First-principles data

Q: What does r2SCAN ΔSCF on r2SCAN+rVV10 geometries give for a surface Hf atom (bonded to 6 O, and to O of the adsorbate; 1.2 Å below the adsorbate-free surface's top heavy atom) beside reacted tBuOH (split into C4H9O (on Hf) and H (on O)) on bare, unpassivated (-111) surface of the monoclinic polymorph of HfO2 (coverage 0.76 per nm²) (remark: its lab check passed, but had no case like this; other products may be lower; less sure for a transition metal in a compound)?
A: The XPS chemical shift of Hf 4f7/2 from the substrate component is -0.38 eV, the initial-state term of ΔEB(Hf 4f7/2) relative to the substrate line is -0.48 eV and the ΔBE_final(Hf 4f7/2) vs. substrate peak is 0.10 eV.